First-principles data

CoPtNiAl (R3m), (11-20) surface, 8.1 Å film
functional: DFT-PBEsol
net magnetic moment μ: 0.51 μB/atom

Ba$_{3}$Pt$_{4}$Sn$_{4}$ (I-43m)
functional: PET-OMAD-S (machine-learned potential)
ΔE$_{f}$: -0.74 eV atom⁻¹

BaCaAu$_{2}$As$_{2}$ (P-3m1), (11-20) surface plane, 11.1 Å slab
functional: DFT (LDA)
workfunction: 3.75 eV

Nb$_{4}$VRu$_{3}$ (Cmmm)
functional: DFT-r2SCAN
density ρ: 9.606 g/cm³
average nearest-neighbour interatomic distance: 2.722 Å
lattice parameter along the a axis: 6.310 Å
unit-cell edge length b: 8.923 Å
c-axis lattice parameter: 4.456 Å
mean bond length at the V site for 8-fold coordination: 2.721 Å

CsAgBr$_{2}$, slab model of the (100) surface, t ≈ 10 Å, outermost Ag atoms replaced with Cu
functional: PBEsol+D3(BJ)
EA: 2.61 eV

CaLa4Zn5 (P4/mmm), (110) surface, 5.2 Å film
functional: r²SCAN+SOC
electronic density of states near the Fermi level (within about 0.2 eV): 1.199 states/eV per atom

Sc$_{2}$Pd$_{2}$Ag (P4/mbm)
functional: r²SCAN+SOC
remark: doubtful: it includes the strain energy of another functional's geometry
ΔE$_{f}$: -0.72 eV atom⁻¹

Mg$_{7}$TiH$_{16}$ (Fm-3m), neutral Mg vacancy (V$_\text{Mg}$) (site 1 of 2), 24 atoms per supercell
functional: DFT-r2SCAN
electronic density of states near the Fermi level (within about 0.4 eV): 0.178 states/eV per atom
net spin magnetisation per cell: 0.675 μB
maximum spin magnetic moment on a single atom: 0.328 μB

pyrite-type PdN2 (Pa-3), Cu substituting for Pd, 1 in 16
functional: vdW-DF2
remark: doubtful
substitution energy: 0.34 eV

Hf$_{2}$NbVN$_{4}$ (Cm), neutral N vacancy (Vac$_\text{N}$) (next to 4 Hf, 1 Nb and 1 V), 32 atoms per supercell
functional: OFR2
electronic density of states near the Fermi level (within about 0.4 eV): 0.309 states/eV per atom

In$_{3}$AlP$_{2}$Sb$_{2}$ (Fmm2), neutral In antisite on the Al site (In$_\text{Al}$), supercell size: 32 atoms, reference: pure elements
functional: optB88-vdW
remark: doubtful: it includes the strain energy of another functional's geometry
E$_{form}$: 0.90 eV

D022 TaPd3 (I4/mmm), In substituting for Pd (site 1 of 2), 1 in 27
functional: DFT-r2SCAN
substitution energy: 0.67 eV

Sr$_{3}$Pd$_{7}$Si$_{2}$ (C2/m), neutral Sr self-interstitial (Sr$_\text{i}$), supercell size: 36 atoms, reference: pure elements
functional: DFT-r2SCAN
E$_{form}$: 4.09 eV

MgTi$_{2}$FeIr$_{2}$Ga$_{2}$ (P-4m2)
functional: DFT-r2SCAN
electronic density of states near the Fermi level (within about 0.4 eV): 0.532 states/eV per atom
spin polarisation near the Fermi level: 2.08 %
maximum spin magnetic moment on a single atom: 2.093 μB

ZrCuGa (Pnma), (100) surface plane, 6.5 Å slab
functional: DFT-PBEsol
electronic density of states near the Fermi level (within about 0.2 eV): 1.053 states/eV per atom

CrPt$_{4}$PdP (P4/mmm)
functional: DFT-PBEsol
electronic density of states near the Fermi level (within about 0.4 eV): 0.707 states/eV per atom
spin polarisation near the Fermi level: 74.05 %
maximum spin magnetic moment on a single atom: 3.031 μB

CsCl-type CoSi (Pm-3m), Mn incorporated on the Co sublattice (Mn$_\text{Co}$), substituted fraction x = 1/16
functional: DFT (LDA)
electronic density of states near the Fermi level (within about 0.4 eV): 0.766 states/eV per atom
spin polarisation near the Fermi level: -9.13 %
net spin magnetisation per cell: 3.071 μB
maximum spin magnetic moment on a single atom: 0.484 μB

Ti$_{2}$WMoC$_{3}$ (P1)
functional: DFT-HSE06
electronic density of states near the Fermi level (within about 0.4 eV): 0.277 states/eV per atom

omega-WB$_{2}$
functional: TASK
electronic density of states near the Fermi level (within about 0.4 eV): 0.227 states/eV per atom

LaNiIn (P-62m), (10-10) surface, 19.2 Å film
functional: DFT-HSE06
calculated band gap: 0.00 eV

CaTlI$_{3}$ (P2$_{1}$/m), isolated sheet, 2 ML
functional: rVV10
directionally averaged hole effective mass (harmonic mean): 1.261 m_0

La8As5P (I-4)
functional: DFT-HSE06
bulk modulus B: 66 GPa

AgAu$_{8}$Cu$_{6}$ (R-3)
functional: BLYP
remark: doubtful: it includes the strain energy of another functional's geometry
mixing enthalpy with respect to P-3m1 Au$_{3}$Cu$_{2}$ and P-3m1 Ag$_{3}$Cu$_{2}$: -4.797 meV/atom

CdGa$_{2}$Se$_{2}$Te$_{2}$ (P1)
functional: DFT-PBEsol
bulk modulus B: 33 GPa

SnNi2S3 (P-3m1)
functional: DFT (LDA)
remark: doubtful
net magnetic moment μ: 0.00 μB/atom

NbPt$_{4}$Pd$_{2}$, slab model of the (110) surface, ca. 11 Å thick, in the ordered crystal's own setting, outermost Pd sites occupied by Au
functional: rVV10
electronic density of states near the Fermi level (within about 0.2 eV): 0.688 states/eV per atom

KTaO$_{3}$ (Amm2)
functional: EV93
average electron effective mass: 0.43 m_0
observed: KTaO3 (phase not stated): electron mass = 0.8 m_e (n-type, slightly oxygen-deficient, from transport, transport measurements)

Mn$_{3}$Fe$_{2}$Co, slab model of the (010) surface, ca. 8 Å thick, in the ordered crystal's own setting, outermost Mn sites occupied by Ni
functional: DFT-PBEsol
remark: doubtful: the cells may be in different spin or electronic states, so their differences needn't come from the stated change
net magnetic moment μ: 1.63 μB/atom

Cd$_{2}$SnSiP$_{4}$ (I-4), (100) surface plane, 8.6 Å slab
functional: HISS
calculated smallest valence-to-conduction band gap at the same k-point: 1.764 eV

Rh$_{5}$Pd (P4/mmm), (101) surface plane, 10.4 Å slab
functional: DFT-HSE06
workfunction: 4.71 eV

La$_{2}$Co$_{3}$NiSi$_{4}$ (P-4m2), neutral Co vacancy (V$_\text{Co}$) (site 3 of 3), supercell size: 30 atoms, reference: pure elements
functional: r²SCAN+rVV10
remark: doubtful: it includes the strain energy of another functional's geometry
E$_{form}$: 1.52 eV

Sn$_{2}$Si$_{3}$C$_{2}$Ge$_{3}$ (I-4m2)
functional: DFT-HSE06
remark: doubtful: it includes the strain energy of another functional's geometry
ΔE$_{f}$: 0.43 eV atom⁻¹